Simulation summary

Crystal	Space group	Case	Theory	Phonon frequency below which 50% of the heat is carried for a grain size of 100 nm [cm^-1]	Phonon frequency below which 90% of the heat is carried for a grain size of 100 nm [cm^-1]
PdSiF$_6$	R$\bar{3}$, No. 148	temperature: 300 K	DFT (r2SCAN)	62	155